First-principles data

Compound; Symmetry; System; Method; Remark; Result
MoRu7; Cmm2; -; DFT-PBEsol; -; "electronic DOS in a window of about ±0.2 eV centered on the Fermi energy 0.802 states/eV per atom; arithmetic mean of the Voigt and Reuss shear moduli 202.3 GPa; Hill-averaged Young's modulus 505.8 GPa; Poisson's ratio νH in the Hill approximation 0.250; longitudinal sound speed in the polycrystalline material 7.023 km s⁻¹; transverse sound velocity vt of the polycrystalline aggregate 4.055 km s⁻¹"
VRu2Si; #225; at 7.5 GPa; hybrid DFT (HSE06); not the ground state; "electronic DOS in a window of about ±0.2 eV centered on the Fermi energy 0.408 states/eV per atom; electron spin polarization in an energy window around EF 99.68 %; maximum local spin moment 1.113 μB"
Ca2Co3Ag; #166; -; hybrid DFT (HSE06); -; "electronic DOS in a window of about ±0.2 eV centered on the Fermi energy 0.275 states/eV per atom; electron spin polarization in an energy window around EF 3.44 %; maximum local spin moment 1.935 μB"
Hf4AuSiC2; #187; -; DFT (r2SCAN); -; electronic DOS in a window of about ±0.2 eV centered on the Fermi energy 0.446 states/eV per atom